Simulation summary

With r2SCAN, we obtain for Ca3YAs3 [P213] a bulk modulus B0 of 55 GPa.
Calculations on VMnP2 [Pmc2_1] with r2SCAN yield a bulk modulus B0 of 74 GPa.
Calculations on CaEr2S4 [Pnma] with r2SCAN yield a bulk modulus B0 of 70 GPa.
With r2SCAN, we obtain for Pd2PtCu2Au2 [C2/m] a bulk modulus B0 of 177 GPa.
With r2SCAN, we obtain for CaLaNiIr [Amm2] a bulk modulus B0 of 54 GPa.
Calculations on ScNbO4 [C2/m] with r2SCAN yield a bulk modulus B0 of 166 GPa.
With r2SCAN+U, we obtain for Ca5Mn4O9 [Cm] a bulk modulus B0 of 131 GPa.
With r2SCAN, we obtain for Zr3Mn2Cu [P4/mmm] a bulk modulus B0 of 92 GPa.
Calculations on Ti8Sn [I4/mmm] with r2SCAN yield a bulk modulus B0 of 111 GPa.
With r2SCAN, we obtain for BaPd2As2 [P4/mmm] a bulk modulus B0 of 63 GPa.
Calculations on IrPt2Zn6 [C2/m] with r2SCAN yield a bulk modulus B0 of 150 GPa.
With r2SCAN+rVV10, we obtain for Ba5OS4 [I4] a bulk modulus B0 of 45 GPa.
With r2SCAN+U, we obtain for Mg2ScMoO6 [P1] a bulk modulus B0 of 169 GPa.
Calculations on ScTa3Mn8 [Cm] with r2SCAN yield a bulk modulus B0 of 94 GPa.
Calculations on MnFe3 [I4/mmm] with r2SCAN yield a bulk modulus B0 of 145 GPa.
With r2SCAN, we obtain for Cu5GeP [P4/mmm] a bulk modulus B0 of 137 GPa.